Simulation summary

crystal & case & functional & remark & Bader charge of the kicked Ge (before the kick) [e] & mean Bader charge of the Ge bonded to it (before the kick) [e] & mean Bader charge of the Si bonded to it (before the kick) [e] \\
\hline
(100) face of Si$_{0.5}$Ge$_{0.5}$ with a dimer reconstruction of 2×1 periodicity and one chemisorbed chlorine per dimer atom & recoil ejection of GeCl from the surface, kick 25° from the outward normal at a random open azimuth to the group GeCl as a whole, which has 2 Ge-Ge and 1 Ge-Si bonds to the surface and whose Ge lies 2.05 Å below the highest atom, 1.22 nm² cell at 0 K & r2SCAN meta-GGA & Bader's method divides the host's own bonds unreliably & 0.40 & -0.20 & 0.89 \\